Within r2SCAN+rVV10, Nb$_{2}$SiTe$_{4}$ in P$\bar{1}$ is found to have a second-order elastic constant C$_{45}$ of 1.7 GPa, a second-order elastic constant C$_{46}$ of 1.6 GPa and a second-order elastic constant C$_{56}$ of 15.3 GPa.

Within r2SCAN+rVV10, Mn$_{2}$CrSe$_{6}$ in C2/m is found to have a second-order elastic constant C$_{46}$ of 12.1 GPa.

LaNiIn3 in I4mm was studied in DFT-r2SCAN, where its second-order elastic constant C$_{11}$ equals 125 GPa, its second-order elastic constant C$_{12}$ equals 29.7 GPa, its second-order elastic constant C$_{13}$ equals 62.5 GPa, its second-order elastic constant C$_{33}$ equals 103 GPa, its second-order elastic constant C$_{44}$ equals 25.6 GPa and its second-order elastic constant C$_{66}$ equals 37.7 GPa.

Hf$_{2}$Mn$_{3}$Fe in R$\bar{3}$m was studied in DFT-r2SCAN, where its second-order elastic constant C$_{11}$ equals 198 GPa, its second-order elastic constant C$_{12}$ equals 55.8 GPa, its second-order elastic constant C$_{13}$ equals 53.3 GPa, its second-order elastic constant C$_{33}$ equals 232 GPa, its second-order elastic constant C$_{44}$ equals 80.7 GPa and its second-order elastic constant C$_{14}$ equals 9.4 GPa.

Within DFT-r2SCAN, HfTiAu6 in Pmm2 is found to have a second-order elastic constant C$_{44}$ of 66.3 GPa, a second-order elastic constant C$_{55}$ of 45.2 GPa and a second-order elastic constant C$_{66}$ of 41.3 GPa.

C$_{8}$H$_{8}$Cl$_{2}$CoN$_{2}$S$_{2}$ in C2/c was studied in r2SCAN+rVV10, where its second-order elastic constant C$_{46}$ equals 2.5 GPa.

Within DFT-r2SCAN, Sc$_{2}$Mn$_{2}$Sn$_{2}$C in C2/m is found to have a second-order elastic constant C$_{11}$ of 109 GPa, a second-order elastic constant C$_{12}$ of 52.0 GPa, a second-order elastic constant C$_{13}$ of 40.8 GPa, a second-order elastic constant C$_{22}$ of 153 GPa, a second-order elastic constant C$_{23}$ of 64.4 GPa and a second-order elastic constant C$_{33}$ of 157 GPa.

Within DFT-r2SCAN, UO$_{2}$(H$_{3}$PO$_{2}$)(H$_{2}$PO$_{2}$)$_{2}$ in P2$_{1}$2$_{1}$2$_{1}$ is found to have a second-order elastic constant C$_{11}$ of 29.5 GPa, a second-order elastic constant C$_{12}$ of 5.6 GPa, a second-order elastic constant C$_{13}$ of 4.2 GPa, a second-order elastic constant C$_{22}$ of 37.1 GPa, a second-order elastic constant C$_{23}$ of 16.0 GPa and a second-order elastic constant C$_{33}$ of 32.2 GPa.